At the DFT (r2SCAN) level, substitutional Ir on the Pd site in Ba4PdP2 (barium palladium phosphide) (I-42d) (substituted fraction x = 1/4) shows a cell parameter a of 9.751 Å, a cell parameter along the c axis of 9.765 Å, an average nearest-neighbor distance at the 8-coordinate dopant site of 3.316 Å and a volumetric strain based on volume per atom of -1.274 %.

At the DFT (r2SCAN) level, intermetallic CoCu2Al4 (C2/m) shows a DOS within ~0.4 eV of E_F of 0.496 states/eV per atom.

According to DFT (PBEsol), the (100) surface of Ti4NbGe3 (I4/mcm) (10.0 Å film) has a DOS within ~0.2 eV of E_F of 0.980 states/eV per atom.

At the DD-r2SCANH level, a neutral native F interstitial in CsSc2F7 (cesium scandium fluoride) (Cmmm) (30 atoms per supercell) (remark: doubtful) shows a calculated largest energy gap near the Fermi level of 6.966 eV.